First-principles data

Within r2SCAN+rVV10, the reaction Si-CH3 + CH3OH → Si-OCH3 + CH4 of one molecule with one Si-CH3 bond in OSG network (SiCOH) of composition Si30C10O55H30 with a third as many CH3 groups as silicon atoms (at one 1.83 Å bond picked for a low transition state, with the attacked Si bonded to 3 O and 1 C, and the leaving C to 3 H and 1 Si at angles of 108°, 112° and 113° to the bond, in the product) (remark: the glass is a bond-switching model) is found to have a distance from the attacked Si to the molecule's O of 1.62 Å.